r2SCAN predicts that a neutral vacancy on the K sublattice in K2MgCl2I2 (I4/mmm) (supercell size: 35 atoms) has an average outward relaxation of the first-neighbor shell around the defect of 0.044 Å and a maximum host-atom displacement Δr_max of 0.121 Å.

r2SCAN gives neutral Au on the Se site in AuTeSe (P2/c) (supercell size: 24 atoms) an average outward relaxation of the first-neighbor shell around the defect of 0.038 Å and a maximum host-atom displacement Δr_max of 0.609 Å.

r2SCAN predicts that a neutral Zn-on-Cd antisite (site 2 of 4) in Cd4ZnSTe4 (Cm) (30-atom cell) has an average outward relaxation of the first-neighbor shell around the defect of -0.149 Å and a maximum host-atom displacement Δr_max of 0.172 Å.

r2SCAN gives a neutral Y vacancy in La3Y2Sn3 (P63/mcm) (32-atom cell) an average outward relaxation of the first-neighbor shell around the defect of 0.102 Å and a maximum host-atom displacement Δr_max of 0.187 Å.